Q: What does DFT-HSE06 give for the scandium–titanium complex ($\mathrm{Sc_{Si}}$–$\mathrm{Ti_{Si}}$) in 4H-silicon carbide (P6$_3$mc, No. 186) (4H polytype, charge 0, spin 1/2, on the quasi-cubic site of Si and the quasi-cubic site of Si, about C1 symmetry, nucleus: C with 4 Si at 1.87 to 1.90 Å, 2.8 Å from the atom with the most spin, the lower in isotropic coupling's size of 2 such)?
A: The ¹³C hyperfine A-tensor eigenvalue closest to zero is 8.00 MHz, the middle principal component of the carbon-13 HFC tensor (ordered by magnitude) is 8.17 MHz, the A(¹³C) principal value (largest in magnitude) is 29.9 MHz and the core-polarization contribution to the ¹³C isotropic hyperfine coupling constant is -7.77 MHz.

Q: What does DFT-HSE06 give for the oxygen–tin complex ($\mathrm{O_{C}}$–$\mathrm{Sn_{C}}$) in carbon (C) (Fd$\bar{3}$m, No. 227) (charge +1, spin 1/2, about Cs symmetry, nucleus: C with 4 C at 1.53 to 1.54 Å, 3.7 Å from the atom with the most spin, mean of 2 alike)?
A: The ¹³C hyperfine A-tensor eigenvalue closest to zero is 9.34 MHz, the middle principal component of the carbon-13 HFC tensor (ordered by magnitude) is 9.51 MHz, the A(¹³C) principal value (largest in magnitude) is 14.2 MHz and the core-polarization contribution to the ¹³C isotropic hyperfine coupling constant is -1.08 MHz.